First-principles data

crystal	symmetry	system	functional	remark	result
amorphous InGaZnO4 of low density (4.75 g/cm³)	-	In atom (neighbours O at 2.05, 2.10, 2.12, 2.13 and 2.19 Å; nearest metal Ga at 2.84 Å), defect-free, quenched sample 1	r²SCAN	not checked against measurements; a learned potential made the glass	In 1s binding energy shift without final-state effects, relative to the In average in the defect-free film -0.09 eV
β-Si3N4(0001) with 6.0 OH and 6.0 NH per nm²	-	reaction O-[C3H9Si]* + Hf(NMe2)4 → O-Hf(NMe2)3* + [C3H9Si]NMe2 (Hf(NMe2)4 = tetrakis(dimethylamido)hafnium) at a full inhibitor layer of (dimethylamino)trimethylsilane (bound by SiMe3(NMe2) + H* → SiC3H9* + C2H7N; 2.0 per nm²), less one molecule per cell,, 1.50 nm² cell	rev-vdW-DF2//r2SCAN+rVV10	not checked against measurements; an unconfirmed saddle; the slab has a lower form	transition-state energy relative to the separated reactants 1.36 eV; reaction barrier from the adsorbed state 2.45 eV
SiH4 adsorbed on bare monoclinic HfO2(-111)	-	coverage 0.76 per nm², intact	r2SCAN+rVV10	not checked against measurements; at best metastable, as a reacted form is lower in r2SCAN+rVV10	adsorption energy (negative if bound) -0.80 eV
diamond cubic Si	Fd-3m	Se on Si's site next to interstitial H, charge 0, C3v symmetry, local vibrational mode: the highest of 2, mainly a stretch of Si-H	r²SCAN	a nearby empty level may soften the modes too much	single-mode anharmonic fundamental ν$_{01}$ 1855 cm⁻¹; anharmonic wavenumber of the first overtone 3618 cm⁻¹; anharmonic fundamental ν$_{01}$ after H → D isotopic substitution 1350 cm⁻¹; anharmonic isotopic frequency ratio ν_H/ν$_{D}$ 1.375; relative anharmonic shift from the harmonic wavenumber -4.7 %
OH-terminated α-cristobalite SiO$_{2}$(101) (single silanols, 4.9 OH/nm²)	-	reaction O-H* + MoO2Cl2 → O-MoO2Cl* + HCl at a full inhibitor layer of (dimethylamino)trimethylsilane (bound by SiMe3(NMe2) + H* → SiC3H9* + C2H7N; 2.5 per nm²), less one molecule per cell,, 1.63 nm² supercell	r2SCAN+rVV10	-	Bader atomic charge of the O atom taking part in the reaction, at the transition state -1.38 e; Bader atomic charge of the H atom taking part in the reaction, at the transition state 0.49 e; Bader atomic charge of the Mo atom taking part in the reaction, at the transition state 2.57 e; Bader atomic charge of the Cl atom taking part in the reaction, at the transition state -0.48 e
cyclo[C(CH$_{2}$CH$_{3}$)CH$_{2}$CH$_{2}$CH$_{2}$CHCH]* → cyclo[C(CH$_{2}$CH$_{3}$)CH$_{2}$CH$_{2}$CHCHCH]* + H* on Ru(0001)	-	-	rev-vdW-DF2	not checked against measurements	energy change of the surface reaction, each species adsorbed on its own -0.28 eV
Al self-diffusion along the Σ13 (510)[001] symmetric tilt grain boundary in fcc Al	-	-	r²SCAN	this method missed its lab check	activation enthalpy of diffusion in the [001] direction, including any defect formation enthalpy 0.20 eV; activation enthalpy of diffusion in the [1$\bar{5}$0] direction, including any defect formation enthalpy 1.15 eV; minimum activation energy over directions, referenced to bulk diffusion -1.32 eV
bare Cu(111) surface	-	HfCl4 adsorbed on a full inhibitor layer of 3-hexyne (bound by hexyne → C6H9* + ½ H2; 2.7 per nm²), less one molecule per cell,, 1.48 nm² supercell	optB88-vdW//r2SCAN+rVV10	not checked against measurements	adsorption energy for molecular (undissociated) adsorption, negative if favorable -1.14 eV
a-Al$_{2}$O$_{3}$ slab with 7.2 surface OH per nm²	-	reaction [C2H2N3]H* + MoCl5 → [C2H2N3]MoCl4* + HCl at a full inhibitor layer of 1,2,4-triazole (bound by triazole + OH* → C2H2N3* + H2O; 2.7 per nm²), 1.11 nm² supercell	optB88-vdW//r2SCAN+rVV10	not checked against measurements; one patch of a glass that a learned potential made; the slab has a lower form	transition-state energy relative to the separated reactants 1.00 eV; reaction barrier from the adsorbed state 2.75 eV; ΔE$_{r}$ for non-interacting reactants going to non-interacting products 0.69 eV
gas-phase ligand exchange Ru(MeCp)2 + AlH3 → RuH(MeCp) + AlH2(MeCp)	-	-	transition-state theory with Eckart tunneling on PBE0-D3(BJ)//ωB97X-D3(BJ)	not checked against measurements; in ωB97M-V at 300 °C it's limited by the products' separation, so only an upper bound	log10 k at 100 °C (high-pressure limit, k in cm³ molecule⁻¹ s⁻¹) -43.2; log10 k at 200 °C (high-pressure limit, k in cm³ molecule⁻¹ s⁻¹) -35.1; log10 k at 300 °C (high-pressure limit, k in cm³ molecule⁻¹ s⁻¹) -29.9; log10 k at 400 °C (high-pressure limit, k in cm³ molecule⁻¹ s⁻¹) -26.2
abstraction NbF$_{5}$(g) + SiH$_{3}$(g) → NbF$_{4}$(g) + SiH$_{3}$F(g)	-	-	ωB97X-D3(BJ)	-	Nb–F bond distance (reacting bond, first reactant) 1.87 Å; BO_Mayer(Nb–F) of the reacting bond in reactant 1 0.93; first reactant's Hirshfeld charge on niobium 1.16 e